compound, case, method, remark, Si-29 contact hyperfine constant [MHz], A_dip(²⁹Si) (A∥ = A_iso + 2A_dip) [MHz]
4H-SiC, "aluminum-beryllium pair (Al_Si–Be_Si), 4H polytype, charge 0, spin 1/2, on the hexagonal site of Si and the quasi-cubic site of Si, about Cs symmetry, nucleus: Si with 4 C at 1.87 to 1.90 Å, 1.87 Å from the atom with the most spin, mean of 2 alike, the lower in isotropic coupling's size of 2 such", r2SCAN on HSE06 geometries, the ground state is unsure; may be spin-contaminated; the isotropic part lacks core polarization, 14.0, -1.46